According to DFT (PBEsol), Ti impurity at the Sigma 11 (113) symmetric tilt boundary about [11̄0] in fcc Rh (area per solute atom of 0.84 nm²) (remark: only its sign in r2SCAN was checked against measurements) has a Rice-Wang strengthening energy per solute atom (positive = strengthening, negative = embrittling), solute in its most stable site on either fracture surface of -0.06 eV.